cubic Cu (copper) (Fm-3m, cubic), Co-Cl pair (Co on Cu's site and Cl on Cu's site), 108-site supercell, pair separation 4.39 Å, lattice-site separation 4.37 Å, 2 common host neighbors by r²SCAN (remark: a lower filling of the d orbitals may be missing) → magnetic moment on the Co atom 1.86 μ_B, magnetic moment on the Cl atom 0.00 μ_B